First-principles data

Calculations on neutral antisite Mo on the In sublattice (MoIn) in In2SnMoO8 [Cmmm] (calculated in a cell of 24 atoms) with r2SCAN yield a mean outward shift of the defect site's first shell of neighbours of -0.162 Å and a largest shift of a host atom of 0.228 Å.